First-principles data

We ran r2SCAN on OSc2Y6 in Fm-3m and found that its ρ_calc is 4.334 g/cc, its mean nearest-neighbour distance is 2.647 Å, its unit-cell edge length a is 9.932 Å and its average Sc-site bond length (12 nearest neighbors) is 3.513 Å. When GeIn2O5Sn in P3m1 is calculated with r²SCAN+rVV10, the ρ_calc is 6.659 g/cc, the mean nearest-neighbour distance is 2.263 Å, the unit-cell edge length a is 3.361 Å, the lattice parameter c is 12.77 Å and the average Sn-site bond length (6 nearest neighbors) is 2.513 Å. When CsK3S2 in P-4m2 is calculated with SevenNet-0 (machine-learned potential), the single-crystal elastic constant C44 is 2.12 GPa, the ν (Hill average) is 0.373, the polycrystalline longitudinal elastic wave velocity v_l is 3.123 km s⁻¹, the shear sound speed (polycrystalline) is 1.404 km s⁻¹ and the θ_D from elastic constants is 140.6 K. We ran GW (G₀W₀@r²SCAN) on Li5HCl4 in I4/mmm and found that its calculated E_g is 7.4 eV. When Ba2Sr2Zn in I4/mmm is calculated with PET-MAD-S 1.6 (machine-learned potential) (remark: without LO-TO splitting), the highest optical phonon frequency at Γ is 98 cm-1. We ran AM05 on Ag2LiNbSe4 in P-42m and found that its lowest optical phonon frequency at Γ (imaginary shown as negative) is 44.13 cm-1. When MnRh4Ti5 in P4/mmm is calculated with PBEsol (remark: without LO-TO splitting), the highest optical phonon frequency at Γ is 345 cm-1. When Co3FeSc2 in R-3m is calculated with SevenNet-l3i5 (machine-learned potential), the ΔE_f is -0.4 eV atom⁻¹. When Li2Na2PRb2Sb in Pm is calculated with PET-MAD-S 1.6+D3(BJ) (machine-learned potential) (remark: without LO-TO splitting), the highest optical phonon frequency at Γ is 543 cm-1. We ran r2SCAN on SiTaTi in P4/nmm and found that its V/N is 17 A^3/atom. Experiment gives Sb2S3 (Pnma) a band gap of 1.72 eV (orthorhombic, 298 K, direct). When stibnite antimony(III) sulfide in Pnma is calculated with PBE0, the calculated E_g is 2.6 eV. When NiPd4Ru4 in I4/mmm (+1% uniaxial strain along [001]) is calculated with MACE-MPA-0 (machine-learned potential), the total energy per atom referenced to zero strain is 0.859 meV per atom and the uniaxial stress (tension positive) is 1.924 GPa. We ran EAM (force field) on AgAl4Ni3 in P-4m2 (-0.8% uniaxial strain along [001]) and found that its total energy per atom referenced to zero strain is 0.181 meV per atom and its uniaxial stress (tension positive) is -0.467 GPa. We ran PBEsol on AlC2Cr2Zr in P6_3/mmc and found that its shear sound speed (polycrystalline) is 4.369 km s⁻¹ and its θ_D from elastic constants is 633.1 K. When Au5Mn in Cmmm is calculated with MACE-MPA-0 (machine-learned potential), the Hill shear modulus is 23.98 GPa, the Young's modulus (Voigt–Reuss–Hill average) is 67.64 GPa, the ν (Hill average) is 0.410, the polycrystalline longitudinal elastic wave velocity v_l is 3.111 km s⁻¹, the shear sound speed (polycrystalline) is 1.215 km s⁻¹ and the θ_D from elastic constants is 157.3 K. When IrRuSc2 in Fm-3m is calculated with PBEsol, the electronic DOS in a window of about ±0.2 eV centered on the Fermi energy is 0.443 states/eV per atom, the mean Fermi velocity ⟨v_F⟩ is 7.508 10⁵ m/s, the Hill shear modulus is 79.48 GPa, the Young's modulus (Voigt–Reuss–Hill average) is 206.7 GPa, the single-crystal elastic constant C11 is 294.0 GPa and the single-crystal elastic constant C12 is 111.9 GPa. When Rb2AgRuF6 in Fm-3m is calculated with LDA, the electronic DOS in a window of about ±0.2 eV centered on the Fermi energy is 0.831 states/eV per atom, the spin polarization P close to the Fermi level is -99.69 % and the largest single-site spin moment (m_max) is 0.836 μB. We ran PBEsol on Sr2YVO6 in P21/c (at 8 GPa) (remark: doubtful) and found that its hole effective mass m_h* harmonically averaged over directions is 3.793 m0. When MnPd8 in I4/mmm (-1.5% biaxial strain in the (110) plane, other dimensions held) is calculated with r2SCAN (remark: doubtful), the total energy per atom referenced to zero strain is 8.313 meV per atom. When AgCu2Al in P4/mmm is calculated with HSE06, the calculated E_g is 0.0 eV. We ran r2SCAN on Bi2O8TaY in Immm and found that its V/N is 14 A^3/atom. When C4H3F2N in Pbca (at 1 GPa) is calculated with GW (G₀W₀@r²SCAN), the calculated minimum vertical band gap is 6.036 eV. We ran LDA on MoMnIrGe in F-43m and found that its bulk modulus K is 265 GPa. We ran MS-B86bl on As2In3Sb in P-3m1 (+1.2% uniaxial strain along [0001]) and found that its V/N is 25 A^3/atom. When NiSi3Ta in Cmmm is calculated with r²SCAN+rVV10, the ΔE_f is -0.2 eV atom⁻¹. We ran r2SCAN on Mn2Pd3Ag4Au2 in C2/m (spins alternating (001) planes) and found that its ρ_calc is 11.66 g/cc and its mean nearest-neighbour distance is 2.794 Å. We ran PBEsol on Al2HfO6Sr in P-6m2 and found that its electronic DOS in a window of about ±0.2 eV centered on the Fermi energy is 0.131 states/eV per atom. We ran LDA on TaNbO5 in Pm (+1.6% biaxial strain in the (001) plane) (remark: doubtful) and found that its electron effective mass m* is 0.40 m0. We ran HSE06 on BaCa3Ge4O12 in Pm and found that its calculated E_g is 3.0 eV. We ran PET-OMat-S (machine-learned potential) on Zr2FeN in P63/mmc and found that its single-crystal elastic constant C44 is 46.74 GPa, its ν (Hill average) is 0.323, its polycrystalline longitudinal elastic wave velocity v_l is 5.715 km s⁻¹, its shear sound speed (polycrystalline) is 2.925 km s⁻¹ and its θ_D from elastic constants is 395.9 K. We ran r2SCAN on Ba8InN4 in R-3m (on the lattice of Sr8InN4) and found that its mean nearest-neighbour distance is 2.724 Å and its average Ba-site bond length (3 nearest neighbors) is 2.687 Å. We ran r2SCAN on CrHfTaC3 in Imm2 and found that its ρ_calc is 11.19 g/cc, its mean nearest-neighbour distance is 2.201 Å, its unit-cell edge length a is 3.169 Å, its unit-cell edge length b is 4.479 Å, its lattice parameter c is 9.352 Å and its average Hf-site bond length (6 nearest neighbors) is 2.255 Å.